The Sb(P)[0] defect in La₂Pt₂SbP (P3m1) (24 atoms/cell) was studied in DFT (r2SCAN), where its DOS within ~0.4 eV of E_F equals 0.342 states/eV per atom.
The Pd(Fe)[0] defect in FePd₇ (Fm3̄m) (32 atoms/cell) was studied in DFT (PBEsol), where its DOS within ~0.4 eV of E_F equals 1.306 states/eV per atom, its spin polarisation near the Fermi level equals -22.25 %, its net spin magnetic moment per cell equals 19.82 μ_B and its largest single-site spin moment (m_max) equals 3.397 μ_B.
LiBa₄Ru₃O₁₂ (Im3̄m) was studied in hybrid DFT (HSE06) (remark: not the ground state), where its DOS within ~0.4 eV of E_F equals 0.018 states/eV per atom.
The Se(Sb) defect in GaAl₃N₂Sb₂ (Cmm2) (substitution level 1/8) was studied in r2SCAN+SOC, where its DOS within ~0.4 eV of E_F equals 0.203 states/eV per atom.
Fe₂Ni₉As (P4/mmm) was studied in DFT (r2SCAN), where its DOS within ~0.4 eV of E_F equals 0.654 states/eV per atom, its spin polarisation near the Fermi level equals -49.36 % and its largest single-site spin moment (m_max) equals 3.245 μ_B.
TaV2Ir3Rh3Co3 (P-1) was studied in DFT (PBEsol), where its DOS within ~0.4 eV of E_F equals 0.751 states/eV per atom, its modulus of rigidity (Hill average) equals 180.3 GPa, its Young's modulus (Voigt–Reuss–Hill average) equals 451.3 GPa, its maximum zone-centre phonon frequency ω_max of the modelled cell equals 274.0 cm⁻¹, its energy of mixing ΔE_mix (reference states: VIrRhCo and TaIrRhCo, both in space group Pmmm) equals 13.35 meV/atom and its Poisson's ratio from the Hill-averaged bulk and shear moduli equals 0.252.
Within optB88-vdW, the V(Pd)[0] defect in Bi₂Pd (Fm3̄m) (24 atoms/cell) is found to have a DOS within ~0.4 eV of E_F of 0.462 states/eV per atom.
Within DFT (PBEsol), the Ga(Si) defect in diiron silicide (Fe₂Si) (P3̄m1) (substitution level 1/12) is found to have a DOS within ~0.4 eV of E_F of 0.707 states/eV per atom, a spin polarisation near the Fermi level of 22.40 %, a net spin magnetic moment per cell of 23.23 μ_B and a largest single-site spin moment (m_max) of 2.525 μ_B.
Within DFT (r2SCAN), the Lu(Sc) defect in ScRhAu₂ (P4/mmm) (substitution level 1/8) is found to have a DOS within ~0.4 eV of E_F of 0.164 states/eV per atom.
The Zr(Ti) defect in Ti₂Co₃Ni (R3̄m) (substitution level 1/8) was studied in HSEsol (remark: doubtful: the cells may be in different spin or electronic states, so their differences needn't come from the stated change), where its DOS within ~0.4 eV of E_F equals 0.533 states/eV per atom.
Within r2SCAN+D3(BJ)-ATM, the Se(O) defect (next to 1 Cu) in Ba₂CuO₃ (Immm) (substitution level 1/15) is found to have a DOS within ~0.4 eV of E_F of 0.123 states/eV per atom.
The V(Ru)[0] defect (next to 4 Nb and 8 Ru) in TiNbRu₆ (P4/mmm) (32 atoms/cell) was studied in hybrid DFT (HSE06), where its DOS within ~0.4 eV of E_F equals 0.909 states/eV per atom.